Simulation summary

Task: estimate the PBEsol result for F6GaK2Tl (space group R-3, rhombohedral).
Answer: theoretical largest spacing between adjacent energy levels near the Fermi level 4.599 eV and theoretical ε(lowest unoccupied) − ε(highest occupied) 4.599 eV

Task: estimate the r2SCAN+rVV10 result for a CdCl6InTi(11-20) slab (space group P312, trigonal) (13.2 Å film) (remark: doubtful: it includes the strain energy of another functional's geometry).
Answer: surface energy per unit area 0.22 J m-2

Q: What does HSE06 give for Mo_{Nb} in NbO5V (space group Pmn21, orthorhombic) (25% Mo)?
A: The theoretical largest spacing between adjacent energy levels near the Fermi level is 2.216 eV, the theoretical ε(lowest unoccupied) − ε(highest occupied) is 2.216 eV and the total magnetic moment per cell is 1 Bohr magnetons.

Q: What does LC-ωPBE give for Co_{Sn} in rock-salt tin(II) telluride (space group Fm-3m, cubic) (1 in 16) (remark: doubtful: the cells may differ in a second way, such as a distortion that only some of them made, so their differences needn't come from the stated change)?
A: The theoretical ε(lowest unoccupied) − ε(highest occupied) is 4.678 eV.

Task: estimate the MS2 result for the (100) surface of KLi2As (space group Pmmn) (8.9 Å film).
Answer: ionization potential 3.57 eV

Task: estimate the rVV10 result for Ga substituting for In in Np2Pd2In (space group P4/mbm) (1 in 6) (remark: not the ground state; doubtful: it includes the strain energy of another functional's geometry).
Answer: ΔE_sub -0.32 eV

Task: estimate the r2SCAN+rVV10 result for an Ag3Co4Ir(11-20) slab (space group P3m1, trigonal) (5.3 Å film) (remark: doubtful: it includes the strain energy of another functional's geometry).
Answer: surface energy per unit area 1.93 J m-2

Q: What does HISS give for the (10-11) surface of Ta6Ni7 (space group R-3m) (4.1 Å film)?
A: The DOS within ~0.2 eV of EF is 0.739 states/eV per atom.

Q: What does r2SCAN give for neutral V_{P} (site 3 of 3) in AlAs2Ga7P6 (space group Cmm2, orthorhombic) (32-atom cell)?
A: The mean outward relaxation of the nearest neighbours around the defect is -0.142 angstrom and the maximum change in position of a host atom is 0.525 angstrom.

Task: estimate the HSE06 result for a Cl6GeScTl(11-20) slab (space group P312, trigonal) (10.0 Å film).
Answer: mean nearest-neighbour distance 2.504 angstrom, vertical distance between the film's topmost and bottommost nuclei 9.766 angstrom and shortest interatomic contact 2.310 angstrom

Q: What does HSE06 give for Cl_{Se} (next to 3 Ta) in a sheet of MoSe4Ta (1 in 24) (remark: doubtful: it includes the strain energy of another functional's geometry)?
A: The ΔE_sub is -0.39 eV.

Q: What does LDA give for a Hg2ORb4(010) slab (space group C2/m, monoclinic) (4.2 Å film)?
A: The theoretical bandgap is 0.00 eV.

Task: estimate the rev-vdW-DF2 result for a neutral S vacancy (site 3 of 3) in Hf2S3Se (space group P3m1) (24-atom cell) (remark: doubtful: the moment doesn't fit the electron count, so bands are partly filled on this k-mesh).
Answer: total magnetic moment per cell 1.087 Bohr magnetons and maximum spin magnetic moment on a single atom 0.141 Bohr magnetons

Task: estimate the PBEsol result for an ordered Sc2In0.5Al0.5(11-20) slab (space group P-6m2, hexagonal) (4.9 Å film).
Answer: DOS within ~0.2 eV of EF 1.877 states/eV per atom

Q: What does rev-vdW-DF2 give for an ordered Rb0.8K0.2F(110) slab (space group I4/m, tetragonal) (12.4 Å film)?
A: The theoretical bandgap is 4.31 eV.

Task: estimate the BEEF-vdW result for Sb3Sn (space group R-3m, rhombohedral).
Answer: DOS within ~0.4 eV of EF 0.347 states/eV per atom

Q: What does optB88-vdW give for the (110) surface of Ag4TeSe5 (space group I4/m) (18.5 Å film)?
A: The work function Φ is 4.97 eV.

Q: What does HSE06 give for Ca4Ir4SO13 (space group C2) (far pair)?
A: The DOS within ~0.4 eV of EF is 0.400 states/eV per atom.

Task: estimate the PET-OMat-S (machine-learned potential) result for a neutral Te vacancy (site 1 of 2) in Sc5Te2 (space group Cmcm) (28-atom cell, Sc-rich).
Answer: formation energy 1.30 eV

Q: What does DD-RSH-CAM give for neutral F_{i} in sodium hexafluorogallate (Na3GaF6) (space group R-3, rhombohedral) (30-atom cell)?
A: The theoretical ε(lowest unoccupied) − ε(highest occupied) is 9.899 eV, the total magnetic moment per cell is 1 Bohr magnetons and the maximum spin magnetic moment on a single atom is 0.846 Bohr magnetons.

Task: estimate the PBEsol result for PS4Sc4 (space group I4/m, tetragonal).
Answer: C33 207.2 GPa, C44 42.40 GPa, isotropic Poisson ratio (VRH) 0.225, polycrystalline longitudinal sound velocity 6.866 km s⁻¹, aggregate shear-wave velocity VS 4.091 km s⁻¹ and elastic Debye temperature θD 504.8 K

Q: What does PBEsol give for Na3LuAs2 (space group C2/m)?
A: The shear modulus (VRH average) is 27.41 GPa, the aggregate Young's modulus Y (VRH) is 67.43 GPa, the isotropic Poisson ratio (VRH) is 0.230, the polycrystalline longitudinal sound velocity is 3.925 km s⁻¹, the aggregate shear-wave velocity VS is 2.324 km s⁻¹ and the elastic Debye temperature θD is 275.7 K.

Q: What does MACE-MPA-0+D3(BJ) (machine-learned potential) give for Ag2CdP2S6 (space group C2/c, monoclinic)?
A: The lowest zone-centre optic mode frequency (negative when imaginary) is 21.49 cm^-1.

Task: estimate the PBEsol result for neutral Co_{i} in CoCu3In6 (space group P3m1, trigonal) (30-atom cell).
Answer: DOS within ~0.4 eV of EF 0.389 states/eV per atom, spin polarization near EF -3.45 %, total magnetic moment per cell 0.265 Bohr magnetons and maximum spin magnetic moment on a single atom 0.220 Bohr magnetons